Simulation summary

trigonal Cd2ZnTe3 [P3m1, No. 156], (11-20) facet, thickness t = 4.6 Å by HSE06@PBE -> computed lowest direct bandgap 2.722 eV
tetragonal In [I4/mmm, No. 139], (101) facet, thickness t = 16.2 Å by GGA-PBEsol -> work function 3.92 eV [experiment: In (tetragonal, In type, I4/mmm): work function 4.08 eV]
hexagonal GeO2 [P6_322, No. 182] by WC -> computed E_g 3.06 eV [experiment: GeO2 (rutile, P42/mnm): band gap 4.6 eV]
orthorhombic HfTaTi2O8 [Cmm2, No. 35] by GGA-PBEsol (remark: doubtful) -> density of states within about 0.4 eV of the Fermi energy 0.339 states/eV per atom, spin polarisation of the electronic states near the Fermi level 59.16 %
monoclinic HfO2, (001) facet, thickness t = 10.4 Å by r²SCAN (remark: doubtful: it includes the strain energy of another functional's geometry) -> γ_surf 1.75 J/m^2
hexagonal ScTaC2 [P6_3/mmc, No. 194], neutral missing carbon atom (V_C), relative to the pure elements, supercell of 32 atoms by GGA-PBEsol -> formation enthalpy 0.45 eV
cubic NaAgO [F-43m, No. 216], (110) facet, thickness t = 4.0 Å by r²SCAN -> IP 4.92 eV
hexagonal LiCNS [P6_3mc, No. 186], lithium-site lead (Pb_Li), substituted fraction x = 1/8 by PBEsol+D3(BJ) -> net μ_spin per cell 1 Bohr magnetons, maximum site-projected spin moment 0.184 Bohr magnetons